Simulation summary

Measurements on S2Ti (hexagonal, P-3m1) find a formation enthalpy of -407.1 kJ/mol (298 K). LAK gives S$_{2}$Ti [P6$_{3}$mc] (remark: doubtful: it includes the strain energy of another functional's geometry) a formation energy of -1.48 eV atom⁻¹.

r²SCAN gives AlInNSb [Cm] (remark: doubtful: it includes the strain energy of another functional's geometry) a formation energy of -0.24 eV atom⁻¹.

MS2 predicts that ReSSe$_{3}$W [P3m1] (remark: doubtful: it includes the strain energy of another functional's geometry) has a formation energy of -0.35 eV atom⁻¹.

PBEsol gives Zr2NiAuIn [Cmmm] a formation energy of -0.57 eV atom⁻¹.

PBE gives Fe$_{2}$NiPt [Pmmm] a formation energy of -0.14 eV atom⁻¹.

PBEsol predicts that AlInO$_{3}$ [R32] (remark: doubtful: it includes the strain energy of another functional's geometry) has a formation energy of -2.26 eV atom⁻¹.

SCAN predicts that W4STe7 [P3m1] (remark: doubtful: it includes the strain energy of another functional's geometry) has a formation energy of -0.08 eV atom⁻¹.

PET-MAD-S 1.6 (machine-learned potential) gives Hg$_{3}$S$_{2}$Se [I-4m2] a formation energy of -0.23 eV atom⁻¹.

PBE+U gives AlCd$_{4}$CrO$_{7}$ [P6$_{3}$/mmc] a formation energy of -1.83 eV atom⁻¹.

PBE predicts that NiPtV [Imm2] (remark: doubtful: it includes the strain energy of another functional's geometry) has a formation energy of -0.41 eV atom⁻¹.

In the lab, BaTiO3 (P4mm) shows a formation enthalpy of -1659.8 kJ/mol, or -3.4405 eV/atom (298 K). PBEsol predicts that rhombohedral BaTiO3 [R3m] has a formation energy of -3.19 eV atom⁻¹.

LDA predicts that GaMg$_{2}$Pt [F-43m] has a formation energy of -0.51 eV atom⁻¹.

PBE+rVV10L predicts that NbZrTi2Si4 [Pmmm] (remark: doubtful: it includes the strain energy of another functional's geometry) has a formation energy of -0.49 eV atom⁻¹.

PBE+D3(BJ) predicts that H$_{2}$PRb$_{5}$ [P4/mmm] has a formation energy of -0.12 eV atom⁻¹.

r²SCAN predicts that IrCu [P63/mmc] (remark: doubtful: it includes the strain energy of another functional's geometry) has a formation energy of 0.11 eV atom⁻¹.

PBE predicts that Ge2CN4 [Aea2] (remark: doubtful: it includes the strain energy of another functional's geometry) has a formation energy of 0.17 eV atom⁻¹.

PBEsol predicts that AgS$_{2}$Ti [C2/m] has a formation energy of -0.96 eV atom⁻¹.

SevenNet-0+D3(BJ) (machine-learned potential) predicts that Al$_{2}$LaLuO$_{6}$ [Pm] has a formation energy of -3.21 eV atom⁻¹.

PBE predicts that ordered In$_{0.5}$Ga$_{0.5}$P$_{0.5}$As$_{0.5}$ [P3m1] has a formation energy of -0.29 eV atom⁻¹.

MS2 predicts that In3GaN4 [Amm2] (remark: doubtful: it includes the strain energy of another functional's geometry) has a formation energy of -0.05 eV atom⁻¹.

r²SCAN predicts that MnCoNi6 [P4/mmm] (remark: doubtful: it includes the strain energy of another functional's geometry) has a formation energy of -0.10 eV atom⁻¹.

PBEsol gives Mn3Fe2Ni [Pmm2] (remark: doubtful) a formation energy of -0.02 eV atom⁻¹.

AM05 gives Ge5Si7 [Pmm2] (remark: doubtful: it includes the strain energy of another functional's geometry) a formation energy of 0.02 eV atom⁻¹.

PBEsol gives CoGe$_{2}$Ni$_{2}$PdSi$_{2}$ [Pm] a formation energy of -0.47 eV atom⁻¹.